Crystal & Symmetry & Case & Method & Remark & Result \\
\hline
reaction CHC* → CH* + C* on Al-terminated D023-ZrAl3(110) & - & - & rev-vdW-DF2 & not checked against measurements & reaction energy (each species adsorbed separately) -0.01 eV \\
HfO$_{2}$ & Pca2$_{1}$ & Hf-site Ti neighboring O-site C, charge +1, spin 1/2, on the O site with 3 Hf at a mean 2.10 Å, about C1 symmetry, nucleus: O with 3 Hf at 2.04 to 2.12 Å, 2.64 Å from the atom with the most spin & r²SCAN on HSE06 geometries & this charge is never the stable one; the electron may be partly the host's own; in a test radical the isotropic part was over 25% off the all-electron value & isotropic ¹⁷O hyperfine coupling a -13.1 MHz; axial ¹⁷O hyperfine coupling b (A∥ = a + 2b) -4.23 MHz \\
MgAl2O4 spinel & Fd-3m & Be on Mg's site & HSE06 & a charge may not be stable; the carriers may be the host's own; the host's gap may be too narrow & transition level above valence band (+2/+1) 0.29 eV; transition level below conduction band (+2/+1) 6.89 eV \\
AlHCl2 adsorbed on Al/Ru-terminated RuAl(110) & - & - & optB88-vdW//rev-vdW-DF2 & the same calculation in rev-vdW-DF2 missed its lab check on binding energies; some starts fell apart, so it may be short-lived & harmonic free energy of adsorption at 10 Pa (200 °C) -1.57 eV; harmonic free energy of adsorption at 10 Pa (300 °C) -1.31 eV; harmonic free energy of adsorption at 10 Pa (400 °C) -1.06 eV \\
a-Si$_{3}$N$_{4}$ with NH$_{2}$ and NH surface densities of 4.3 and 4.3 nm⁻² & - & band of the antisymmetric N-H stretch of NH2 bonded to Si (the lower in wavenumber of 2 such; one mode per cell) at the reacting site after the step N-H* + SiMe3(NMe2) → N-SiMe3* + HNMe2, cell covering 1.2 square nanometres & rev-vdW-DF2 & not checked against measurements; one small patch, and a learned potential made the glass; the product may have lower forms & infrared intensity (per cell, field normal to the surface) 0.1 km/mol \\
RhAl & Pm$\bar{3}$m & Ta diffusing by the vacancy mechanism, replacing aluminum, with an aluminum-site vacancy as its partner & optB86b-vdW on r²SCAN geometries & not checked against measurements; may not be converged with the cell's size & solute-vacancy binding energy (positive if they attract) 0.19 eV \\
an extra Ga atom in amorphous HfO2 & - & charge +3, mean over cells & r2SCAN & a learned potential made the glass & Bader charge of Ga (at the start of migration) 1.96 e; net spin moment (at the start of migration) 0.0 μB; distance from Ga to its nearest atom (at the start of migration) 1.85 Å; strain energy of the glass (at the start of migration) 4.47 eV \\
hydroxylated α-cristobalite SiO$_{2}$(101) (single silanols, 4.9 OH/nm²) & - & band of the antisymmetric C-H stretch of CH3 bonded to N (the higher in wavenumber of 2 such; one mode per cell) at the reacting site after the step O-HfCl3* + MeNH2 → O-HfCl2(NHMe)* + HCl (earlier: HfCl4 binds at O-H and loses Cl as HCl), cell covering 1.6 square nanometres & r²SCAN+rVV10 & the product may have lower forms & mean length of the stretching bonds 1.091 Å; Cartesian force constant between the bond's two atoms (along the bond) 30.2 eV/Å² \\
zinc-blende GaP & - & Ga-site Si neighboring P-site N, lowest-energy configuration for each charge state & r2SCAN & the pair may not be bound; not checked against measurements & relaxation volume (charge +1, Fermi level at the valence band top) -24.6 Å³; relaxation volume (charge +1, Fermi level at the conduction band bottom) -27.6 Å³; slope of the formation energy with tensile biaxial strain in the (001) plane (charge +1, Fermi level at the valence band top) 155 meV/%; slope of the formation energy with tensile strain under uniaxial stress along [110] (charge +1, Fermi level at the valence band top, minimum over orientations) 70 meV/%; slope of the formation energy with tensile strain under uniaxial stress along [110] (charge +1, Fermi level at the valence band top, maximum over orientations) 82 meV/% \\
single SnTe sheet adopting the SnS crystal structure & - & at +4% strain along the armchair axis with the other axis held, in a form that is relaxed from a start with the two planes slid opposite ways, and the metals close together between the chalcogens, on the polar form's lattice & r2SCAN & not checked against measurements & energy relative to the polar form 75.51 meV per 4-atom cell \\
layered hexagonal (held flat) ZnO with Na on 16.7% of the cation sites and In on 16.7% of the cation sites & - & stress-free, one quasi-random Zn32Na8In8O48 cell & r²SCAN+rVV10 & not checked against measurements & energy relative to the wurtzite phase 21.9 meV per formula unit \\
amorphous In-Zn oxide (In:Zn = 2:1) & - & O atom (of a hydroxyl; neighbours In at 2.11 Å (which has 5 O), In at 2.28 Å (6 O); H at 0.994 Å; 0.99 Å from the defect) at interstitial H (charge +1; as a hydroxyl; nearest metals Zn at 2.5 Å, In at 2.6 Å, In at 2.6 Å, Zn at 2.7 Å and In at 2.8 Å) & r²SCAN ΔSCF & a learned potential made the glass; without the cell's charged background, about 0.2 eV higher per unit of positive charge & core-level O 1s binding-energy shift (relative to its element's mean in the defect-free film) 1.17 eV \\
diamond(100)-(2×1), with one H on each dimer atom, after replacing 4.0 H per nm² by Br & - & removal of one surface atom as CBr4(g), simulation cell with a 1.01 nm² cross-section parallel to the surface & RPBE//r²SCAN+rVV10 & not checked against measurements; an upper bound & removal energy (at the easiest site found, with any ligands taken from the surface) 10.53 eV \\
B1-MgO/B1-ZnO (110) superlattice & - & 3 and 1 cation planes in turn, stress-free, space group Pmmm, pseudocubic axes a ≤ b, single domain at 0 K and fixed strain & LDA & not checked against measurements; r2SCAN+rVV10 misses the rise in permittivity seen in real (Be,Mg)O films & mean static permittivity 12.0; static permittivity normal to the layers 11.5; static permittivity along a 12.0; static permittivity along b 12.0; static permittivity along c 11.8 \\
Si$_{0.5}$Ge$_{0.5}$(100) with coadsorbed OH (on every dimer Si) and H (on every dimer Ge) in an alternating-side pattern along the row & - & etch step (*GeH)(*Si)2Si(OH) + HF(g) + H2O(g) → (*GeH)(*Si)2SiF + H2O(g) + H2O(g) (HF replacing OH, with H2O as the proton's relay), Si site with initial bond lengths Si–O 1.66 Å, Si–Si 2.35 and 2.36 Å, Si–Ge 2.47 Å, cleavage of the 1.66 Å bond, 1.22 nm² surface cell & HSE06-D3(BJ)//r²SCAN+rVV10 & its k-points omit Γ, so the gap may be too wide; one random arrangement of the alloy & theoretical gap of the thin slab with its surface states (before the step) 1.89 eV; highest occupied level of the slab (before the step, relative to vacuum) -4.99 eV; lowest unoccupied level of the slab (before the step, relative to vacuum) -3.10 eV; theoretical gap of the thin slab with its surface states (after the step, with any gaseous product gone) 1.89 eV; highest occupied level of the slab (after the step, with any gaseous product gone, relative to vacuum) -5.25 eV; lowest unoccupied level of the slab (after the step, with any gaseous product gone, relative to vacuum) -3.36 eV \\
[Ti(NH$_{3}$)(H$_{2}$O)$_{5}$]³⁺(aq) ⇌ [Ti(NH$_{3}$)(OH)(H$_{2}$O)$_{4}$]²⁺(aq) + H⁺(aq) & - & - & r²SCAN-D4/SMD//B3LYP-D4 with 12 explicit outer waters & the same calculation in ωB97M-V/SMD missed its lab check; the method's mean absolute error on like measurements is 2.6 log units & pKa at 25 °C -2.1 \\
a 6-atom Mo cluster on monolayer MoTe2 & - & lowest form found, unreacted with the surface & HSE06+D3(BJ)//r²SCAN+rVV10 & the same calculation in r2SCAN+rVV10 missed its lab check; rests on an intact structure that is metastable against reacting with the surface; the program warned about an electronic state & energy to split into adsorbed clusters of 4 and 2 atoms 3.12 eV \\
bare amorphous Al2O3 & - & C atom (bonded to 3 H and Si; one of 3 alike) of intact adsorbed SiMe3Cl, coverage 0.90 per nm² & HSE06 ΔSCF on r²SCAN+rVV10 geometries & its lab check passed, but had no case like this; one small patch, and a learned potential made the glass; at best metastable, as a reacted form is lower & core-level C 1s binding energy (from the vacuum level of the adsorbate-free surface, calibrated to one measured line) 290.38 eV \\
amorphous InGaZnO$_{4}$ with a low mass density of 5.53 g cm⁻³ & - & O atom (bonded to 1 Ga and 2 Zn; 3.44 Å from the defect) at two interstitial H from a split H2 (charge 0; as one H on metal and a hydroxyl; the metals nearest to either H are Zn at 1.7 Å, Zn at 1.7 Å, Zn at 2.3 Å, Ga at 2.4 Å and Ga at 2.6 Å) & LAK on r²SCAN geometries & such values missed their lab check; a learned potential made the glass & quadrupole coupling C_Q of ¹⁷O 5.12 MHz \\
Ga3AlP4 & P-43m & O on P's site, an ordered alloy & r2SCAN & this charge state isn't settled & distance from the O atom to its nearest neighbour, Al (charge +1) 1.87 Å; displacement of the O atom from the lattice site (charge +1) 0.36 Å; distance from the O atom to its nearest neighbour, Al (charge 0) 1.85 Å; displacement of the O atom from the lattice site (charge 0) 0.56 Å; distance from the O atom to its nearest neighbour, Al (charge -1) 1.76 Å; displacement of the O atom from the lattice site (charge -1) 0.79 Å \\
cubic Y2O3 & Ia-3 & interstitial Ni, in the growth that favours it most, with chemical potentials relative to the elements of 0 eV for Ni & r²SCAN with HSE06 band edges & a lower state may be missing; not checked against measurements & formation energy with Fermi level at valence band top (charge +3) -3.69 eV; formation energy with Fermi level at valence band top (charge +2) -3.08 eV; formation energy with Fermi level at valence band top (charge +1) -0.33 eV; formation energy with Fermi level at valence band top (charge 0) 3.04 eV; formation energy with Fermi level at valence band top (charge -1) 8.29 eV; formation energy with Fermi level at valence band top (charge -2) 13.83 eV \\
Zn substituted at the W position in non-crystalline W$_{50}$Si$_{20}$N$_{30}$ & - & mean of the per-site values & PBEsol on r²SCAN geometries & not checked against measurements; a learned potential made the glass; some hops differ from the host atom's; only 2 sites gave a value; sites were chosen for an easy hop of the host's atom & binding energy to a neighbouring W vacancy (positive if they attract) 0.21 eV; activation energy of the vacancy hop relative to W's own (barrier difference less binding) -1.86 eV \\
Ru(0001), with a quarter layer of O in hcp hollows (2×2) & - & band of the C-C stretch of CH bonded to two C and Pt (mixed with the bend of CH bonded to two C and Pt; C-C stretch of CH2 bonded to C and Ru; the 4th highest in wavenumber of 4 such; one mode per cell) at the reacting site after the step Pt(MeCp)Me3 → C9H15Pt* + H* (Pt(MeCp)Me3 dissociates at a C-H bond of the ring's methyl), 1.0 nm² cell & r²SCAN+rVV10 & such values missed their lab check in r2SCAN+rVV10; the product may have lower forms & harmonic wavenumber 1242 cm-1 \\
SiH3OCH(CH3)2 adsorbed on Si/Ti-terminated Ti5Si3(0001) & - & - & optB88-vdW//rev-vdW-DF2 & the same calculation in rev-vdW-DF2 missed its lab check on binding energies; the program warned about an electronic state & harmonic free energy of adsorption at 10 Pa (200 °C) -1.49 eV; harmonic free energy of adsorption at 10 Pa (300 °C) -1.19 eV; harmonic free energy of adsorption at 10 Pa (400 °C) -0.89 eV \\
amorphous In-Ga-Zn-O (In:Ga:Zn = 1:3:2) & - & O atom (bonded to 2 Ga and 1 Zn; 2.99 Å from the defect) at interstitial H (charge +1; as a hydroxyl; nearest metals Zn at 2.4 Å, In at 2.5 Å, Zn at 2.6 Å, Ga at 2.8 Å and Zn at 3.5 Å) & r2SCAN & such values missed their lab check; a learned potential made the glass & quadrupole coupling C_Q of ¹⁷O 5.71 MHz; field-gradient asymmetry η 0.43 \\
Ti at the Σ9 (221)[1-10] symmetric tilt grain boundary in fcc Ir & - & substituting for Ir, 4.51 solute atoms per nm² & PBEsol + Landauer transport & the same calculation in r2SCAN missed its lab check on pure metals' clean boundaries; may not be converged & specific resistance added to the clean boundary's 0.272 fΩ m²; specific resistance 0.883 fΩ m²; mean electron reflection probability 63.5 %; Landauer conductance per area 0.7198 ×10¹⁵ S/m² \\
unmodified TiN (100) surface & - & ordered monolayer of the phosphonic acid C11H25O4P (R-PO(OH)2 → RPO3H* + ½ H2, R = 11-hydroxyundecyl) & rev-vdW-DF2 & not checked against measurements; a small difference, which magnifies errors & reaction energy per added molecule (on going from 3.20 to 3.74 per nm², negative if favourable) -4.6 eV; reaction energy per added molecule (on going from 3.74 to 4.48 per nm², negative if favourable) -4.2 eV \\
LaF$_{3}$(0001) & - & reaction La(acnac)2* + F* → La vacancy + LaF(acnac)2(g) (acnac = 4-iminopent-2-en-2-olate) at a top La atom (originally bonded to 9 F), simulation cell with a 1.33 nm² cross-section parallel to the surface & rev-vdW-DF2//r²SCAN+rVV10 & not checked against measurements; a state may be metastable & desorption energy of the etch product 4.68 eV \\
Pd$_{2}$Si & P$\bar{6}$2m & Pd-site Au, lowest-energy inequivalent site & r2SCAN & not checked against measurements & solution energy (against bulk Au and bulk Pd) 0.96 eV \\
amorphous Ga-Zn oxide (Ga:Zn = 1:5) & - & O atom (neighbours Ga at 1.84 Å (which has 4 O), Zn at 1.98 Å (4 O), Zn at 2.00 Å (4 O)), defect-free, quenched sample 7, 1 eV broadening, energy scale calibrated to ZnO's measured peak & LAK with a full core hole on r²SCAN geometries & such values missed their lab check; a learned potential made the glass & onset of the O K-edge absorption (where the cross-section reaches 0.25 Mb) 532.01 eV; centroid of the O K-edge absorption (over 528 to 548 eV) 538.52 eV; peak energy of the O K-edge absorption (1st of 2 peaks) 536.4 eV; peak energy of the O K-edge absorption (2nd of 2 peaks) 547.1 eV \\
(Y, F) co-substituted perovskite BaZrO$_{3}$ (1 Y on Zr sites and 1 F on O sites per 8 formula units) & - & most stable configuration found, fully relaxed, monoclinic Cm, pseudocubic a ≤ b ≤ c & r²SCAN+rVV10 & this method missed its lab check; the cell is polar, so this may be a frozen ferroelectric's response & soft-mode frequency along a 109 cm-1; soft-mode frequency along b 196 cm-1; soft-mode frequency along c 196 cm-1; soft-mode share of the ionic permittivity along a 0.38; soft-mode share of the ionic permittivity along b 0.13; soft-mode share of the ionic permittivity along c 0.13 \\
Ca and Hf co-doped wurtzite AlN (16.7% and 16.7% of cation sites, respectively) & - & (0001) thin film, +2% epitaxial strain, one Al$_{32}$Ca$_{8}$Hf$_{8}$N$_{48}$ SQS supercell, lowest unconstrained path found for ferroelectric switching of 48 f.u. & HSE06 on r²SCAN+rVV10 geometries & - & theoretical band gap (at the transition state) 3.25 eV \\